First-principles data

Crystal	Space group	System	Method	Remark	Electron effective mass [electron masses]
CsKH₆SnO₆	R3, no. 146	-	GGA-PBE	-	0.44
tin platinum sulfide SnPtS₄	P2/m, no. 10	-	vdW-DF-cx	-	0.48
boron nitride	P-6m2, no. 187	two-dimensional (2D) nanosheet, 4-layer slab	LDA	doubtful	0.51
tin lead fluoride SnPb₃F₈	Pm-3m, no. 221	-	WC	-	0.67
rhombohedral antimony triiodide	-	two-dimensional (2D) nanosheet, 1-layer	PBE+D3(BJ)	-	0.36
ZnGeAsP	I2₁2₁2₁, no. 24	-	GGA-PBE	-	0.04
scandium yttrium gallium nitride Sc₂YGaN₄	Pmmm, no. 47	-	SCAN	doubtful	0.28
skippenite (Bi2Se2Te)	R-3m	sheet, 1 layer	LDA	-	0.09